Computed values

| Formula | Case | Theory | Remark | Result |
|---|---|---|---|---|
| a-Si₃N₄ with 4.3 NH₂/nm² and 4.3 NH/nm² | reaction Ru(tmm)(CO)3 → Ru(tmm)(CO)2* + CO (Ru(tmm)(CO)3 = tricarbonyl(trimethylenemethane)ruthenium) at a full inhibitor layer of butyltrihydroxysilane (bound by Si(nBu)(OH)3 + NH2* → SiC4H11O3* + NH3; 3.4 per nm²), 1.16 nm² of surface per supercell | r²SCAN+rVV10 | not checked against measurements; from a constrained structure, not a true saddle; its edge-sharing tetrahedra may be unusually reactive; one patch of a glass that a learned potential made; the slab has a lower form | transition-state energy (relative to the separated reactants) 3.89 eV; activation barrier (from the adsorbed state) 4.43 eV; shift of the transition-state energy by the inhibitor (inhibited less uninhibited surface, each at its best site) 2.97 eV |
| α-cristobalite SiO2(101) with 4.9 single silanols per nm² | etch step (*O)3ZrF + HF(g) → (*O)2ZrF2···*OH (HF adding across the Zr-O back bond; Zr in place of the reacting Si atom), 1.63 nm² cell | HSE06-D3(BJ)//r²SCAN+rVV10 with a ωB97M-V cluster correction | r2SCAN+rVV10 missed its lab check on barriers; a lower path may exist | transition-state energy (relative to the separated reactants) -0.38 eV; reverse barrier 0.48 eV |
| bare TiN(100) | reaction [C5H7O2]* + Ru(chd)(CO)3 → [C5H7O2]Ru(chd)(CO)2* + CO (Ru(chd)(CO)3 = tricarbonyl(1,3-cyclohexadiene)ruthenium) at a full inhibitor layer of acetylacetone (enol) (bound by Hacac → C5H7O2* + ½ H2; 3.4 per nm²), less one molecule per cell,, 1.78 nm² cell | rev-vdW-DF2//r²SCAN+rVV10 | not checked against measurements; from a constrained structure, not a true saddle | transition-state energy (relative to the separated reactants) 2.27 eV |
| clean ruthenium (0001) surface | reaction Hf(NMe2)4 → C8H23HfN4* + H* (by C-H scission; Hf(NMe2)4 = tetrakis(dimethylamido)hafnium) at a full inhibitor layer of butanethiol (bound by BuSH → C4H9S* + ½ H2; 5.7 per nm²), less one molecule per cell,, 1.57 nm² of surface per supercell | optB88-vdW//r²SCAN+rVV10 | not checked against measurements; an unconfirmed saddle | transition-state energy (relative to the separated reactants) 1.40 eV; activation barrier (from the adsorbed state) 2.33 eV; shift of the transition-state energy by the inhibitor (inhibited less uninhibited surface, each at its best site) 4.13 eV |
| a-Al₂O₃ (7.2 OH/nm²) | reaction PH3 → PH2* + H*, 1.11 nm² of surface per supercell | HSE06-D3(BJ)//r²SCAN+rVV10 | r2SCAN+rVV10 missed its lab check on barriers; one patch of a glass that a learned potential made; the slab has a lower form | transition-state energy (relative to the separated reactants) 1.85 eV |
| a-HfO₂ (6.7 OH/nm²) | reaction O-H* + Hf(NEtMe)4 → O-Hf(NEtMe)3* + HNEtMe (Hf(NEtMe)4 = tetrakis(ethylmethylamido)hafnium) at a full inhibitor layer of (dimethylamino)trimethylsilane (bound by SiMe3(NMe2) + H* → SiC3H9* + C2H7N; 2.5 per nm²), 1.19 nm² of surface per supercell | rev-vdW-DF2//r²SCAN+rVV10 | not checked against measurements; a surface atom is drawn up, over an unknown barrier; from a constrained structure, not a true saddle; one patch of a glass that a learned potential made; the top may be a constrained point on the way into the layer | transition-state energy (relative to the separated reactants) 0.79 eV; activation barrier (from the adsorbed state) 1.59 eV; shift of the transition-state energy by the inhibitor (inhibited less uninhibited surface, each at its best site) 2.54 eV |
| clean tungsten (110) surface | reaction [C3H8N]* + Hf(NMe2)4 → NMe2* + [C3H8N]Hf(NMe2)3* (Hf(NMe2)4 = tetrakis(dimethylamido)hafnium) at a full inhibitor layer of trimethylamine (bound by NMe3 → C3H8N* + ½ H2; 3.4 per nm²), less one molecule per cell,, 1.48 nm² of surface per supercell | optB88-vdW//r²SCAN+rVV10 | not checked against measurements; an unconfirmed saddle | transition-state energy (relative to the separated reactants) 0.81 eV; activation barrier (from the adsorbed state) 1.82 eV |
| clean molybdenum (110) surface | reaction [C5H14NSi]* + Hf(NMe2)4 → NMe2* + [C5H14NSi]Hf(NMe2)3* (Hf(NMe2)4 = tetrakis(dimethylamido)hafnium) at a full inhibitor layer of (dimethylamino)trimethylsilane (bound by SiMe3(NMe2) → SiC5H14N* + ½ H2; 2.0 per nm²), 1.54 nm² of surface per supercell | r²SCAN+rVV10 | not checked against measurements | transition-state energy (relative to the separated reactants) 1.77 eV; activation barrier (from the adsorbed state) 2.41 eV; reaction energy (from the separated reactants to the adsorbed products) -0.15 eV |
| bare Cu(111) | reaction HfCp(NMe2)3 → Hf(C5H5)(NMe2)2* + NMe2* (HfCp(NMe2)3 = (cyclopentadienyl)tris(dimethylamido)hafnium) at a full inhibitor layer of pyrrole (bound by pyrrole → C4H4N* + ½ H2; 4.0 per nm²), 1.48 nm² cell | rev-vdW-DF2//r²SCAN+rVV10 | not checked against measurements; an unconfirmed saddle; the inhibitors move aside, over an unknown barrier | transition-state energy (relative to the separated reactants) 0.69 eV; activation barrier (from the adsorbed state) 1.51 eV; shift of the transition-state energy by the inhibitor (inhibited less uninhibited surface, each at its best site) 0.88 eV |